Simulation summary

According to rev-vdW-DF2, (CH3)3SiCl adsorbed on bare W(110) (coverage 0.88 per nm², intact) (remark: at best metastable, as a reacted form is lower in r2SCAN+rVV10) has a shortest bond from adsorbate Cl to surface W of 2.66 Å.
At the r²SCAN+rVV10 level, HfCp2Cl2 adsorbed on bare monoclinic WO3(001) (coverage 0.92 per nm², intact) (remark: at best metastable, as a reacted form is lower in r2SCAN+rVV10) shows a shortest bond from adsorbate Cl to surface W of 2.81 Å, a largest change in Hf-Cl bond length on adsorption of 0.086 Å, a largest change in Hf-C bond length on adsorption of -0.037 Å and a largest change in C-C bond length on adsorption of 0.012 Å.